Simulation summary

Q: What does PET-OMat-S (machine-learned potential) give for Fe3RuZn2Ge2 (I4mm) (remark: doubtful: the cell and its end members may not have kept one structure)?
A: The energy of mixing from Ru2ZnGe and Fe2ZnGe in the P4/mmm structure is 9.004 meV/atom.